Calculated properties

TaON in Pca2_1, wavelength: 193
functional: HSE06 with independent particles, at long wavelengths
long-wave refractive index by independent particles on HSE06's bands: 2.56
long-wave birefringence by independent particles on HSE06's bands: 0.113

thallium lanthanum telluride TlLa6Te8 in Fm-3m
functional: r2SCAN+rVV10
net moment: 0.00 μB per atom

CsSn2GeSb3 in Pnma, temperature: 900, bands: hse06, carriers: electrons, doping: 19
functional: strained cells' levels (r2SCAN, without spin-orbit coupling)
electrons' deformation potential: 2.3 eV

titanium tin oxide TiSn3O8 in Immm
functional: HSE06
energy of formation: -2.03 eV per atom

Y2O2HF in R3m, temperature: 300
functional: Boltzmann equation in PET-MAD, on a structure that the potential relaxed and DFT didn't
share of the lattice thermal conductivity that is tunnelling between modes at 300 K by the Boltzmann equation in a learned potential: 2.31 %
share of the heat-carrying phonons' scattering that is by four-phonon collisions at 300 K by the Boltzmann equation in a learned potential: 3.8 %
free path beyond which half of the heat is carried at 300 K by the Boltzmann equation in a learned potential: 39.0 nm
lattice thermal conductivity along a at 300 K by the Boltzmann equation in a learned potential: 11.33 W/(m K)
lattice thermal conductivity along b at 300 K by the Boltzmann equation in a learned potential: 11.33 W/(m K)
lattice thermal conductivity along c at 300 K by the Boltzmann equation in a learned potential: 10.86 W/(m K)

Ba4CaTiNb2O12 in Cm
functional: Meep, on r2SCAN with the gap of HSE06
wire-grid extinction ratio at 193 nm: 43.1 dB
wire-grid transmittance at 193 nm: 27 %

CuSi2BP4 in I-42m
functional: HSE06+D3
energy above competing phases: 34 meV/atom

Na2MgMnF6 in P21/c
functional: r2SCAN+U, with HSE06's ε∞
static permittivity: 9.0

magnesium rhodium boride Mg2Rh2B in Immm
functional: r2SCAN
net moment: 0.00 μB per atom

YSi3O in P-3m1
functional: r2SCAN
bulk modulus: 105 GPa

cadmium zirconium nitride CdZr4N6 in C2/m, gap: HSE06, wavelength: 248, period: 100, width: 30, height: 150
functional: PBEsol with the gap of HSE06, with independent particles
film's refractive index n at 248 nm: 3.03
film's extinction coefficient k at 248 nm: 1.84

Cs8Hf5O2H2F30 in P-1
functional: r2SCAN+rVV10
net moment: 0.00 μB per atom

Rb2CdGeTe4 in I-42m
functional: r2SCAN+rVV10
net moment: 0.00 μB per atom

SnC2NH8I3 in Pm
functional: optB86b-vdW
energy of formation: -0.31 eV per atom

Sc2PS in P4/mmm
functional: r2SCAN
root-mean-square Fermi velocity: 7.10 10⁵ m/s
plasma frequency along a: 4.89 eV
plasma frequency along b: 4.89 eV
plasma frequency along c: 5.14 eV

gallium molybdenum sulfide Ga2MoS2 in P6_3/mmc
functional: r2SCAN
root-mean-square Fermi velocity: 8.28 10⁵ m/s
plasma frequency along a: 6.26 eV
plasma frequency along b: 6.26 eV
plasma frequency along c: 4.12 eV
mean plasma frequency within the layers in r2SCAN: 6.26 eV

2H-MoSe2
functional: G0W0 from r2SCAN (with r2SCAN's spin-orbit coupling added)
calculated least direct gap by G0W0 with spin-orbit coupling: 1.70 eV
calculated excess of the least direct gap over the band gap by G0W0 with spin-orbit coupling: 0.40 eV

Sm2Zn(SO4)2(TeO3)2 in P-1
functional: r2SCAN
shear modulus: 27 GPa
Young's modulus: 67 GPa

ordered Ga0.5Al0.5Sb in P-4m2, temperature: 300
functional: r2SCAN+rVV10
lattice thermal conductivity along c at 300 K by the Boltzmann equation in r2SCAN: 38.78 W/(m K)

Ni2Ga3 intermetallic in P-3m1
functional: r2SCAN
energy of formation: -0.43 eV per atom

ordered CdTe0.5Se0.5 in P-4m2
functional: r2SCAN+rVV10
net moment: 0.00 μB per atom

Ca2AgSc2Ge2O8(AsO4) in I4_1/acd, temperature: 300
functional: r2SCAN
lattice thermal conductivity in r2SCAN at 300 K in the best direction: 2.68 W/(m K)
mean lattice thermal conductivity with one isotope of each element at 300 K by the Boltzmann equation in r2SCAN: 2.44 W/(m K)
share of the heat-carrying phonons' scattering that is by four-phonon collisions at 300 K by the Boltzmann equation in r2SCAN: 7.8 %
free path beyond which half of the heat is carried at 300 K by the Boltzmann equation in r2SCAN: 13.2 nm
lattice thermal conductivity along a at 300 K by the Boltzmann equation in r2SCAN: 2.31 W/(m K)
lattice thermal conductivity along b at 300 K by the Boltzmann equation in r2SCAN: 2.31 W/(m K)

Ni6SiO8 in Fm-3m, temperature: 300
functional: Boltzmann equation in the hybrid HSE06
mean width of the phonons, as a share of their frequency, at 300 K by the Boltzmann equation in HSE06: 1.58 %
share of the lattice thermal conductivity that is tunnelling between modes at 300 K by the Boltzmann equation in HSE06: 2.77 %

potassium mercury iodide KHgI3 in Pna2_1
functional: r2SCAN+rVV10
energy of formation: -0.88 eV per atom

Hf2SnO6 in Pbcn
functional: HSE06
net moment: 0.00 μB per atom

Rb2WO3(TeO3) in P213
functional: G0W0 with the Bethe-Salpeter equation (from r2SCAN)
calculated optical gap by G0W0 and the Bethe-Salpeter equation: 4.03 eV
energy of the lowest direct exciton by G0W0 and the Bethe-Salpeter equation: 4.13 eV
calculated binding energy of the exciton that the optical gap counts: 1.72 eV

MgB2O4 in R-3
functional: r2SCAN
shear modulus: 92 GPa
Young's modulus: 238 GPa

potassium indium bismuth phosphide KInBi3P in Pnma
functional: r2SCAN
net moment: 0.00 μB per atom

ordered ZnGa1.25Al0.75O4 in R-3m
functional: r2SCAN
energy of formation: -2.33 eV per atom

potassium thulium molybdenum oxide KTmMo2O8 in Pbcn
functional: HSE06
density: 4.69 g/cm³
energy above competing phases: 11 meV/atom

V2O5 in P6/mmm
functional: G0W0 from r2SCAN
complexity factor of the electrons by G0W0: 10.3
electron mass by G0W0, in the lightest direction: 0.27 mₑ
electron mass by G0W0, in the heaviest direction: 25.95 mₑ
assured complexity factor of the electrons by G0W0: 5.6
assured density-of-states mass of the electrons by G0W0: 2.17 mₑ

LaFe6Pt2InSb24(3-1-24) in R-3, NM calculation
functional: r2SCAN
work function: 4.25 eV